Within DFT-PBEsol, a neutral Se vacancy defect (v_Se) (site 3 of 4) in a sheet of niobium tungsten selenide (Nb₃WSe₈) (36-atom host supercell) is found to have a WF of 5.3 eV.
A Sb atom occupying a Bi lattice site (Sb_Bi) in Pt-Ag-Bi compound PtAgBi₂ (P3̄m1, #164) (1 of 18 replaced) was studied in r²SCAN+SOC, where its DOS near E_F (about ±0.4 eV) equals 0.379 states/eV per atom.
SrMg5 (P6/mmm) was studied in SCAN, where its formation enthalpy equals 0.0 eV per atom.
A S atom occupying a Se lattice site (S_Se) in Ag1 Cd1 Cu1 Se4 Sn1 (I4̄, #82) (1 of 20 replaced) was studied in r²SCAN+rVV10, where its substitution energy E_sub equals -0.2 eV.
Within DFT-PBEsol, the (010) surface plane of Ga1 In2 P2 Sb1 (Imm2, #44) (6.3 Å thick film) is found to have an ionisation energy of 4.5 eV.
Within DFT-r2SCAN, As substituting for Se (site 1 of 3) in Zn7S4Se3 (R3m) (1 in 9) is found to have a unit cell dimension a of 3.879 Å, a c-axis lattice parameter of 67.28 Å, a mean distance between the dopant and its 4 nearest neighbours of 2.387 Å and a relative change in volume per atom of -0.118 %.
Within DFT-PBEsol, Ag substituting for Ir (14-fold site) in RuIr2NiAl4 (P4mm) (1 in 8) is found to have a DOS near E_F (about ±0.4 eV) of 0.320 states/eV per atom.
A neutral Sb vacancy in BaOs4Sb12 (Im-3) (34-atom cell, from the pure elements) was studied in PET-OMAD-S (machine-learned potential), where its E_form equals 3.1 eV.
Within DFT-PBEsol, the (112̄0) surface plane of lanthanum titanium nickel germanide (LaTiNi₂Ge₂) (P3̄m1, #164) (6.1 Å thick film) is found to have a WF of 3.9 eV.
SrMg3SnN4 (Cm) was studied in WC (remark: doubtful: it includes the strain energy of another functional's geometry), where its formation enthalpy equals -0.8 eV per atom.
Within DFT-r2SCAN, Zn substituting for In (site 2 of 4) in AuInSn (Cm) (1 in 12) is found to have a DOS near E_F (about ±0.4 eV) of 0.352 states/eV per atom.
Within BEEF-vdW, a neutral N vacancy (next to 5 Nb and 1 Ti) in Ti3Nb3C2N4 (Pm) (24-atom cell) is found to have a DOS near E_F (about ±0.4 eV) of 0.401 states/eV per atom.
Within DFT-HSE06, Tl3TaS3Se (R3m) is found to have a calculated width of the largest electronic gap close to E_F of 2.920 eV and a calculated occupied-unoccupied gap of 2.920 eV.
A two-dimensional crystal of Br6 Ge1 Mn2 (C2/m, #12) (2 layers thick) was studied in rVV10, where its reciprocal of the direction-averaged inverse hole effective mass equals 0.878 m_e and its highest spin moment of any atom equals 4.519 Bohr magnetons.
Within DFT-PBEsol, the (001) surface plane of NpAs (neptunium monoarsenide) (Fm3̄m, #225) (14.3 Å thick film) is found to have a calculated E_gap of 0.0 eV.
Within MS1, the (001) surface plane of V-Ru compound V₂Ru (Cmcm, #63) (10.5 Å thick film) is found to have a DOS near E_F (about ±0.2 eV) of 0.950 states/eV per atom.
Within DFT-r2SCAN, a neutral O vacancy defect (v_O) (next to 1 Ti and 1 Zr) in lead zirconium titanium oxide (Pb₃Zr₂TiO₉) (P3m1, #156) (30-site supercell, all Δμ = 0 relative to the elemental phases) is found to have an E_form of 5.2 eV.
Within HSE12s, As substituting for Se (site 2 of 3) in NiV2Se6 (C2/m) (1 in 18) is found to have a DOS near E_F (about ±0.4 eV) of 0.202 states/eV per atom.
Within DFT (LDA), the (101) surface plane of Ag-Sn compound AgSn₄ (P4/nbm, #125) (6.6 Å thick film) is found to have a calculated E_gap of 0.0 eV.
Within DFT-r2SCAN, a Ti atom occupying a Zr lattice site (Ti_Zr) (17-fold site) in C1 Sb3 Zr5 (P6₃/mcm, #193) (1 of 20 replaced) is found to have a DOS near E_F (about ±0.4 eV) of 0.524 states/eV per atom.
Within DFT (LDA), lanthanum nickel silicide (LaNiSi₂) (R3̄m, #166) is found to have a DOS near E_F (about ±0.2 eV) of 0.410 states/eV per atom and a Fermi velocity averaged over the Fermi surface of 5.293 10⁵ m/s.
A Sn substitutional (Sn_W) in W (wolfram) (1 of 54 replaced) was studied in SevenNet-0 (machine-learned potential), where its substitution energy E_sub equals 1.0 eV.
InHf5N4 (C2/m) was studied in DFT-PBEsol, where its formation enthalpy equals -1.0 eV per atom.
Experimentally, bulk Bi2Ti2O7 (Fd-3m) has a band gap of 3.0 eV. The (110) surface plane of Bi₂Ti₂O₇ (bismuth pyrotitanate) (C2/m, #12) (16.7 Å thick film) was studied in optB86b-vdW, where its calculated E_gap equals 2.6 eV.